Calculated properties

compound & symmetry & method & lowest ω$_{opt}$(Γ) (< 0 if imaginary) [cm^-1] \\
\hline
Zr$_{2}$Ir$_{2}$BiSb & P$\bar{4}$m2, tetragonal & DFT (PBEsol) & 92.70 \\